r2SCAN predicts that Al8Cu in I4/mmm has a lattice parameter a of 8.380 Å, a lattice parameter c of 3.937 Å, a volumetric mass density of 3.356 g cm⁻³, an average nearest-neighbour interatomic distance of 2.743 Å, a shortest Cu–neighbor distance in the first coordination shell of 2.755 Å and a maximum distance from Cu to its first-shell neighbors of 2.759 Å.
MACE-MPA-0 (machine-learned potential) predicts that ZrNbMo2N4 in P-3m1 has a Voigt–Reuss–Hill shear modulus of 71.77 GPa, a Hill-averaged Young's modulus of 198.6 GPa, an elastic constant C11 of 406.3 GPa, an elastic constant C12 of 205.1 GPa, an elastic constant C13 of 222.3 GPa and an elastic constant C33 of 460.1 GPa.
PBEsol gives VGaMg2O6 in R3 (constrained to the Mg2InVO6 lattice) an electron effective mass m* of 1.10 m0.
GLLB-SC predicts that AlGa7Te3Se5 in P3m1 (P = 2 GPa) has a calculated electronic band gap of 1.10 eV.
HSE06 predicts that Pb3CaGe2O8 in C2 (-0.5% uniaxial strain parallel to [010]) has a lattice parameter a of 6.975 Å, a lattice constant b of 9.794 Å, a lattice parameter c of 6.971 Å, a volumetric mass density of 7.177 g cm⁻³, an average nearest-neighbour interatomic distance of 1.932 Å and a shortest Ca–neighbor distance in the first coordination shell of 2.371 Å.
PBEsol gives Ga2Al4P3As3 in Pm (-1.5% biaxial strain in the (001) plane) a calculated electronic band gap of 1.01 eV.
GLLB-SC predicts that Pb3Si3N8 in P-6 (constrained to the Ge3Si3N8 lattice) has a calculated E_g^dir of 1.055 eV.
PET-MAD-S 1.6 (machine-learned potential) gives PbCdLa in P63mc (remark: without LO-TO splitting) an ω_max(Γ) of 130 cm^-1.
WC predicts that KCs2HS2O8 in C2/m (remark: doubtful) has a hole eff. mass (directional harmonic avg.) of 6.628 m0.
PBE0-1/3 gives PtCa2O4 in Cmmm a calculated E_g^dir of 5.078 eV.
PBEsol predicts that Cu3PdMg4 in P4/mmm has an incompressibility of 83 GPa.
SevenNet-l3i5 (machine-learned potential) predicts that Hf2CaBaO6 in Pmm2 has a Voigt–Reuss–Hill shear modulus of 75.50 GPa, a Hill-averaged Young's modulus of 192.9 GPa, a Hill-averaged Poisson ratio of 0.278, a longitudinal wave velocity of the polycrystalline aggregate of 5.820 km s⁻¹, a transverse wave speed c_T in a polycrystalline solid of 3.229 km s⁻¹ and a θ_D from elastic constants of 439.6 K.